At the r2SCAN level, Al2BiPd8 (space group Cm, monoclinic) shows a number of 6p electrons per bismuth atom in filled states of 3.0 and a normalized first moment of the occupied Bi 6p projected density of states about EF of -4.32 eV. According to r2SCAN, Ca6Au2N (space group P21/c) has a number of 5d electrons per gold atom in filled states of 9.9, a normalized first moment of the occupied Au 5d projected density of states about EF of -4.82 eV, a number of 2p electrons per nitrogen atom in filled states of 4.9 and a normalized first moment of the occupied N 2p projected density of states about EF of -2.67 eV. According to r2SCAN, Ca3Ni8Zn (space group R3m, rhombohedral) has a number of 3d electrons per nickel atom in filled states of 9.0, a normalized first moment of the occupied Ni 3d projected density of states about EF of -1.69 eV, a number of 3d electrons per zinc atom in filled states of 10 and a normalized first moment of the occupied Zn 3d projected density of states about EF of -7.19 eV. At the r2SCAN level, Hf2InTi (space group P4/mmm, tetragonal) shows a number of 5p electrons per indium atom in filled states of 2.6 and a normalized first moment of the occupied In 5p projected density of states about EF of -2.73 eV. At the r2SCAN level, Ba2Rh3Sn (space group R-3m) shows a number of 5p electrons per tin atom in filled states of 3.1 and a normalized first moment of the occupied Sn 5p projected density of states about EF of -2.83 eV. At the r2SCAN level, CeIr2P2Th (space group P-3m1, trigonal) shows a number of 5f electrons per thorium atom in filled states of 0.7, a normalized first moment of the occupied Th 5f projected density of states about EF of -2.04 eV, a number of 5d electrons per iridium atom in filled states of 8.0, a normalized first moment of the occupied Ir 5d projected density of states about EF of -3.12 eV, a number of 3p electrons per phosphorus atom in filled states of 3.5 and a normalized first moment of the occupied P 3p projected density of states about EF of -4.17 eV. According to r²SCAN+rVV10, C16H14N4 (space group P-1) has a number of 2p electrons per carbon atom in filled states of 2.7, a barycentre of the filled part of the C 2p band referenced to the valence band edge Ev of -5.62 eV, a number of 1s electrons per hydrogen atom in filled states of 0.7, a barycentre of the filled part of the H 1s band referenced to the valence band edge Ev of -6.83 eV, a number of 2p electrons per nitrogen atom in filled states of 3.5 and a barycentre of the filled part of the N 2p band referenced to the valence band edge Ev of -5.14 eV. At the r²SCAN+rVV10 level, Cs3In2Br7 (space group I4/mmm) shows a number of 5p electrons per cesium atom in filled states of 6.0, a normalized first moment of the occupied Cs 5p projected density of states about EF of -9.16 eV, a number of 5s electrons per indium atom in filled states of 1.4, a normalized first moment of the occupied In 5s projected density of states about EF of -4.78 eV, a number of 5p electrons per indium atom in filled states of 1.4 and a number of 4p electrons per bromine atom in filled states of 5.5. At the r2SCAN level, RbKHfO3 (space group C2/c) shows a number of 2p electrons per oxygen atom in filled states of 5.1 and a barycentre of the filled part of the O 2p band referenced to the valence band edge Ev of -1.26 eV. At the r²SCAN+U+rVV10 level, C2H12Fe2N2O10P2 (space group P2_1/c, monoclinic) shows a number of 2p electrons per carbon atom in filled states of 2.9, a barycentre of the filled part of the C 2p band referenced to the valence band edge Ev of -5.21 eV, a number of 3p electrons per phosphorus atom in filled states of 1.1, a barycentre of the filled part of the P 3p band referenced to the valence band edge Ev of -4.95 eV, a number of 2p electrons per oxygen atom in filled states of 5.1 and a barycentre of the filled part of the O 2p band referenced to the valence band edge Ev of -2.88 eV. At the r2SCAN level, BaLa2Ru (space group Pmmn, orthorhombic) shows a number of 4d electrons per ruthenium atom in filled states of 7.4 and a normalized first moment of the occupied Ru 4d projected density of states about EF of -2.20 eV. According to r2SCAN, Pd5SbTi6 (space group Cmmm, orthorhombic) has a number of 3d electrons per titanium atom in filled states of 2.9, a normalized first moment of the occupied Ti 3d projected density of states about EF of -1.75 eV, a number of 4d electrons per palladium atom in filled states of 9.2, a normalized first moment of the occupied Pd 4d projected density of states about EF of -3.74 eV, a number of 5s electrons per antimony atom in filled states of 1.5 and a normalized first moment of the occupied Sb 5s projected density of states about EF of -10.62 eV. At the r2SCAN level, Sr2InSn4 (space group P21/m) shows a number of 5p electrons per tin atom in filled states of 2.9 and a normalized first moment of the occupied Sn 5p projected density of states about EF of -2.53 eV. At the r2SCAN level, Cs2O12Te3Zr (space group R-3m, rhombohedral) shows a number of 5p electrons per tellurium atom in filled states of 1.2, a barycentre of the filled part of the Te 5p band referenced to the valence band edge Ev of -5.55 eV, a number of 2p electrons per oxygen atom in filled states of 5.0 and a barycentre of the filled part of the O 2p band referenced to the valence band edge Ev of -2.17 eV. At the r2SCAN level, Co6Ga5Ge (space group Cmmm, orthorhombic) shows a number of 4s electrons per germanium atom in filled states of 1.3, a normalized first moment of the occupied Ge 4s projected density of states about EF of -10.19 eV, a number of 4p electrons per germanium atom in filled states of 2.9 and a normalized first moment of the occupied Ge 4p projected density of states about EF of -5.13 eV. At the r2SCAN level, NaO6OsPr2 (space group P2_1/c, monoclinic) shows a number of 5d electrons per praseodymium atom in filled states of 1.2, a barycentre of the filled part of the Pr 5d band referenced to the valence band edge Ev of -3.83 eV, a number of 5d electrons per osmium atom in filled states of 5.2, a barycentre of the filled part of the Os 5d band referenced to the valence band edge Ev of -4.33 eV, a number of 2p electrons per oxygen atom in filled states of 4.9 and a barycentre of the filled part of the O 2p band referenced to the valence band edge Ev of -3.35 eV. At the r²SCAN+rVV10 level, RbKFe2Se4 (space group C2) shows a number of 4p electrons per selenium atom in filled states of 4.9 and a barycentre of the filled part of the Se 4p band referenced to the valence band edge Ev of -2.37 eV. At the r2SCAN level, YSc5Zn6 (space group Immm) shows a number of 4d electrons per yttrium atom in filled states of 2.8, a normalized first moment of the occupied Y 4d projected density of states about EF of -1.85 eV, a number of 3d electrons per scandium atom in filled states of 2.1, a normalized first moment of the occupied Sc 3d projected density of states about EF of -1.55 eV, a number of 3d electrons per zinc atom in filled states of 9.9 and a normalized first moment of the occupied Zn 3d projected density of states about EF of -7.23 eV. According to r²SCAN+rVV10, Ba2Bi2S5 (space group C2/m) has a number of 5p electrons per barium atom in filled states of 6.0, a barycentre of the filled part of the Ba 5p band referenced to the valence band edge Ev of -12.58 eV, a number of 6s electrons per bismuth atom in filled states of 2.0, a barycentre of the filled part of the Bi 6s band referenced to the valence band edge Ev of -10.03 eV, a number of 6p electrons per bismuth atom in filled states of 2.2 and a number of 3p electrons per sulfur atom in filled states of 5.0. According to r2SCAN, TlNiPuS3 (space group Cmcm) has a number of 5f electrons per plutonium atom in filled states of 5.2, a normalized first moment of the occupied Pu 5f projected density of states about EF of -1.46 eV, a number of 3p electrons per sulfur atom in filled states of 4.5 and a normalized first moment of the occupied S 3p projected density of states about EF of -3.35 eV. According to r2SCAN, Cs2F5HfKO (space group I4mm, tetragonal) has a number of 2p electrons per oxygen atom in filled states of 5.0, a barycentre of the filled part of the O 2p band referenced to the valence band edge Ev of -0.22 eV, a number of 2p electrons per fluorine atom in filled states of 5.7 and a barycentre of the filled part of the F 2p band referenced to the valence band edge Ev of -3.33 eV. At the r2SCAN level, CaSeO3 (space group P21/m) shows a number of 4p electrons per selenium atom in filled states of 2.1, a barycentre of the filled part of the Se 4p band referenced to the valence band edge Ev of -5.02 eV, a number of 2p electrons per oxygen atom in filled states of 5.0 and a barycentre of the filled part of the O 2p band referenced to the valence band edge Ev of -2.72 eV. According to r2SCAN, AlCuHf (space group Imma, orthorhombic) has a number of 5d electrons per hafnium atom in filled states of 3.2, a normalized first moment of the occupied Hf 5d projected density of states about EF of -1.92 eV, a number of 3d electrons per copper atom in filled states of 9.7, a normalized first moment of the occupied Cu 3d projected density of states about EF of -3.52 eV, a number of 3p electrons per aluminum atom in filled states of 2.6 and a normalized first moment of the occupied Al 3p projected density of states about EF of -3.39 eV. According to r²SCAN+U, Cs3FeO3 (space group P2_1/c, monoclinic) has a number of 5p electrons per cesium atom in filled states of 5.9, a barycentre of the filled part of the Cs 5p band referenced to the valence band edge Ev of -8.49 eV, a number of 3d electrons per iron atom in filled states of 5.8, a barycentre of the filled part of the Fe 3d band referenced to the valence band edge Ev of -4.80 eV, a number of 2p electrons per oxygen atom in filled states of 5.3 and a barycentre of the filled part of the O 2p band referenced to the valence band edge Ev of -1.64 eV.